DFT results

HgSrI2 (space group R-3m, rhombohedral); r2SCAN+rVV10; electron effective mass 0.88 m₀
CuPbLi2F8 (space group Cmmm, orthorhombic); r²SCAN; electron effective mass 1.30 m₀